Computed values

Calculations on V4O7 in P-1 with r2SCAN+U yield a mean phonon frequency ⟨ω⟩ for V atoms of 295 1/cm and a mean phonon frequency ⟨ω⟩ for O atoms of 437 1/cm.

Calculations on mobile holes (h⁺) in TiRuRhAl in F-43m with r2SCAN + spin-orbit coupling (remark: The undoped crystal's own electrons and holes change the coefficient by 10 μV/K or more up to 10¹⁹ per cm³ at 300 K, up to 10²⁰ at 600 K and up to 10²⁰ at 900 K, and the second set's often at heavier doping and lower temperature too. Those values, of which some even have their sign reversed, hang on the gap, and on giving electrons and holes the same relaxation time. HSE06 gives these bands a gap of 0.45 eV) yield a (S²σ/τ)_max at T = 300 K of 7.9 ×10¹⁰ W/(m K² s), a (S²σ/τ)_max at T = 600 K of 22 ×10¹⁰ W/(m K² s) and a (S²σ/τ)_max at T = 900 K of 47 ×10¹⁰ W/(m K² s).

Calculations on holes in ferroelectric LiNbO3 in R3c with PBEsol on HSE06 bands + spin-orbit coupling (remark: The power factor isn't converged with the carriers' mesh of wavevectors; At their thermal speed the carriers would travel less than 0.5 nm between collisions, so transport in bands, which the calculation assumes, doesn't hold) yield a carrier drift mobility (300 K) of 4.0 cm²/(V s), a μ_w (300 K) of 48 cm²/(V s), a diffusion constant at 300 K of 0.10 cm²/s, a transport relaxation time τ at 300 K of 6.9 fs, a relative contribution of the acoustic branches to electrical resistivity (nearest 5%) of 15 and a conductivity effective mass m*_c at T = 300 K of 3.1 m_e.

Calculations on CaCrO(AsO4) in C2/c (at a temperature of 300 K) with r2SCAN+U yield a lattice thermal conductivity along the a axis within a single 100 nm grain of 3.6 W/(m K), a lattice contribution to the thermal conductivity along b within one grain of size 100 nm of 3.2 W/(m K) and a κ_L ∥ c (within one 100 nm grain) of 3.8 W/(m K).

With r2SCAN, we obtain for BaSr2O3 in Immm a phonon cut-off frequency ν_max of 455 1/cm, a frequency of the uppermost LO branch as q → 0 of 455 1/cm, a mean vibrational frequency of 198 1/cm, a Debye temperature from the mean phonon frequency of 380 K, a largest phonon DOS gap of 0 1/cm and a zero-point energy (ZPE) of 36.9 meV atom⁻¹.

Calculations on Cr2(PO4)I in P21/c with r2SCAN+U (remark: without LO-TO splitting) yield a highest phonon wavenumber at q = 0 (without LO–TO splitting) of 1268 1/cm.

With r2SCAN, we obtain for ZnBeTe2 in R3m (remark: signs depend on the cell's orientation) a second-order non-linear optical coefficient d33 of 29.9 pm/V, a second-order non-linear optical coefficient d22 of -19.3 pm/V and a second-order non-linear optical coefficient d31 of -12.8 pm/V.

Calculations on SrIrF6 in R-3 with r2SCAN yield an energy above the convex hull of 34 meV atom⁻¹, a cohesive energy of 4.42 eV per atom, a volumetric mass density of 5.12 g/cm3 and a formation energy per atom including spin-orbit coupling of -2.681 eV per atom.